Computed values

When an O atom (in a molecule with no bond to the surface; bonded to H and S; donating an H bond to O) of intact adsorbed MeSO3H on amorphous SiO2 bearing 4.1 silicon-bound CH3 groups per square nanometer (at a coverage of 0.69/nm²) is calculated with r2SCAN+rVV10 (remark: one small patch, and a learned potential made the glass), the bond length O-H is 0.98 Å, the bond length O-S is 1.58 Å, the hydrogen-bond length from H to its acceptor (donated to O) is 1.82 Å and the height above the adsorbate-free surface's top heavy atom is -1.4 Å.
We ran ωB97M-V//ωB97X-D3(BJ) on the removal of one iodine atom from an isolated PbI4 molecule to leave PbI3 (remark: not checked against measurements) and found that its bond dissociation energy at 0 K is 1.52 eV.
When the reaction Mo(PhEt)2 → Mo(PhEt)* + PhEt* (Mo(PhEt)2 = bis(ethylbenzene)molybdenum) at a full inhibitor layer of ethanol (bound by EtOH → C2H5O* + ½ H2; 6.7 per nm²) on clean (100) surface of TiN (supercell area of 1.78 nm²) is calculated with optB88-vdW//r2SCAN+rVV10 (remark: not checked against measurements; a structure isn't fully relaxed; a surface atom is drawn up, over an unknown barrier; from a constrained structure, not a true saddle; its electronic state is in doubt), the activation barrier (from the adsorbed state) is 8.31 eV.
We ran HSE06 (partly with r2SCAN force constants) + T-matrix and Boltzmann transport on Sb on Ga's site in wurtzite GaN [P63mc] (neutral, 1e20 defects/cm³) (remark: the same calculation in r2SCAN missed its lab check) and found that its lattice thermal conductivity at 300 K (perpendicular to c) is 94.1 W/(m K) and its lattice thermal conductivity at 300 K (along c) is 87.1 W/(m K).
When the product complex of the gas-phase ligand exchange Ir(acac)(CO)2 + SiCl4 → IrCl(CO)2 + SiCl3OC(CH3)(CHC(CH3)(O)) (singlet; acac: acetylacetonate) is calculated with ωB97X-D3(BJ), the entropy at 298 K and 1 bar relative to the separated reactants is -168.0 J/(mol K), the Ir-Cl distance (additional bond between the two reactants) is 2.37 Å, the Ir-Cl Mayer bond order (additional bond between the two reactants) is 0.51 and the total Hirshfeld charge on the first reactant's atoms is 0.21 e.
We ran DD-PBE0 on O_i in a-In-Zn-O (In:Zn = 1:3) (at a site where it rests at charge 0 as a peroxide ion, with O bonded to Zn at 1.98 Å, In at 2.13 Å, and O bonded to Zn at 1.95 Å, Zn at 2.16 Å, Zn at 2.19 Å) (remark: a learned potential made the glass; not checked against measurements, and a related check on crystals missed; a single hole may be bound too weakly; one site in one model) and found that its transition level below conduction band (0/-1) is 0.93 eV, its transition level below conduction band (-1/-2) is 1.22 eV, its transition level above valence band (0/-1) is 1.85 eV and its transition level above valence band (-1/-2) is 1.56 eV.
We ran HSE06 on r2SCAN geometries on an O atom (bonded to 3 In and 1 Ga; to 2 In and 1 Ga without the defect; 3.63 Å from the defect) at an O vacancy holding one H (charge -1; as H on metal; the missing O was bonded to 2 In and 1 Ga; nearest metals Zn at 1.5 Å, In at 1.9 Å, Zn at 2.1 Å, Zn at 2.6 Å and Ga at 3.0 Å) in amorphous InGaZnO4 generated with a cooling rate of 270 K/ps (remark: such values missed their lab check; a learned potential made the glass; metals trap two of the electrons, and in HSE06 such forms are almost never as stable as charge +1; includes a lasting rearrangement of the glass) and found that its quadrupole coupling C_Q of ¹⁷O is 4.43 MHz.
We ran PBE0-D3(BJ)/SMD//B3LYP-D4 on the reaction of SiHF3 with H2O in water to give SiF3(OH) and H2 (1 M in pure H2O, no dissociation, no explicit solvent waters) (remark: checked against only a few measurements) and found that its Gibbs energy of reaction at 25 °C is -79.1 kJ/mol.